DFT results

Within r2SCAN meta-GGA, orthorhombic In₄Ag₄Ba₃ (Immm) is found to have a C44 of 11.5 GPa, a C55 of 17.9 GPa and a C66 of 13.6 GPa.

monoclinic Pt₃CoTe₈ (C2/m) was studied in r2SCAN+rVV10, where its C46 equals -15.8 GPa.

Within r2SCAN+U, Ba3Cr2MoO9 (P63/mmc) is found to have a C11 of 254 GPa, a C12 of 81.7 GPa, a C13 of 75.9 GPa, a C33 of 283 GPa and a C44 of 78.3 GPa.

Within r2SCAN meta-GGA, monoclinic In₄Mg₂Y₃ (C2/m) is found to have a C46 of 2.3 GPa.

tetragonal GaZn₃Pt₄Ca₂ (P4̄m2) was studied in r2SCAN meta-GGA, where its C11 equals 137 GPa, its C12 equals 76.8 GPa, its C13 equals 106 GPa, its C33 equals 163 GPa, its C44 equals 25.7 GPa and its C66 equals 30.6 GPa.

triclinic C₃₀H₂₂N₄O₈ (P1̄) was studied in r2SCAN+rVV10, where its C45 equals -7.3 GPa, its C46 equals 1.9 GPa and its C56 equals -3.6 GPa.

Within r2SCAN meta-GGA, Cu2(PO4)F (C2/c) is found to have a C44 of 46.6 GPa, a C55 of 64.6 GPa, a C66 of 45.4 GPa, a C15 of -13.3 GPa, a C25 of -9.6 GPa and a C35 of 13.5 GPa.

Ca2CrN3 (C2/c) was studied in r2SCAN meta-GGA, where its C44 equals 52.1 GPa, its C55 equals 57.8 GPa, its C66 equals 31.0 GPa, its C15 equals -12.4 GPa, its C25 equals -18.5 GPa and its C35 equals -7.1 GPa.

Y4Ag2AuAl (R-3m) was studied in r2SCAN meta-GGA, where its C11 equals 117 GPa, its C12 equals 61.3 GPa, its C13 equals 50.1 GPa, its C33 equals 129 GPa, its C44 equals 28.6 GPa and its C14 equals -10.3 GPa.

Within r2SCAN meta-GGA, tetragonal Ga₂Rh₄ScY (P4/mmm) is found to have a C11 of 257 GPa, a C12 of 119 GPa, a C13 of 122 GPa, a C33 of 248 GPa, a C44 of 69.3 GPa and a C66 of 78.7 GPa.

tetragonal Ga₅Ag₃Ba₂ (P4̄m2) was studied in r2SCAN meta-GGA, where its C11 equals 75.6 GPa, its C12 equals 37.8 GPa, its C13 equals 46.4 GPa, its C33 equals 81.5 GPa, its C44 equals 19.1 GPa and its C66 equals 20.2 GPa.

monoclinic Pd₃CaP₂ (C2/m) was studied in r2SCAN meta-GGA, where its C44 equals 51.8 GPa, its C55 equals 54.7 GPa, its C66 equals 43.5 GPa, its C15 equals 11.2 GPa, its C25 equals 4.0 GPa and its C35 equals -8.2 GPa.